DFT results

## Rh(CH₂CHCH₂)₃* → Rh(CH₂CHCH₂)₂(CH₂CHCH)* + H* on Rh(111)
RPBE//rev-vdW-DF2 results
remark: the barrier may be far too high, as the path may not begin at the reactant's lowest pose; it probably has a faster way to split; the reactant is unbound in this method, so this means little
activation barrier from the adsorbed reactant: 0.63 eV

## surface reaction IrO(ads) → Ir(ads) + O(ads) on Ir(100)
RPBE//rev-vdW-DF2 results
remark: a much lower path may exist
activation barrier from the adsorbed reactant: 2.00 eV

## the reaction MoO2F2* → MoO2F* + F* on Mo(110) precovered with 14.3 Al per nm², 1.12 nm² cell
optB88-vdW//rev-vdW-DF2 results
remark: the same calculation in rev-vdW-DF2 missed its lab check on clean surfaces' barriers; an adsorbed state may be short-lived; it may split as it lands
activation barrier from the adsorbed reactant: 0.01 eV

## reaction Ru(C6H6)(chd)* → Ru(cyclo[CH2CHCHCHCHCH])(C6H6)* + H* on Ru(0001) precovered with 7.5 CO per nm², 1.59 nm² cell, chd: 1,3-cyclohexadiene
optB88-vdW//rev-vdW-DF2 results
remark: the same calculation in rev-vdW-DF2 missed its lab check on clean surfaces' barriers
activation barrier from the adsorbed reactant: 0.76 eV
energy of the transition state less that on the clean surface, both relative to the gas: -0.50 eV

## AlH(CH₃)₂* dissociation to Al(CH₃)₂* + H* on the (100) face of Al-terminated RuAl carrying 6.5 CH₃ per nm², lateral cell area: 1.07 nm²
rev-vdW-DF2 results
remark: this method missed its lab check on clean surfaces' barriers; the barrier may be too high, as the path starts above the reactants' lowest state; the layer rearranges into a higher form than its reference, and a lower one may exist
activation barrier from the adsorbed reactant: 1.51 eV
energy of the transition state relative to the gas-phase reactant: 0.29 eV
energy of the transition state less that on the clean surface, both relative to the gas: 1.20 eV

## elementary step CH₃CH(CH₃)CH₃* → CH₃CH(CH₂)CH₃* + H* on the Al/Cu-terminated θ-CuAl₂(101) surface
RPBE//rev-vdW-DF2 results
remark: the reactant is unbound in this method, so this means little
activation barrier from the adsorbed reactant: 1.79 eV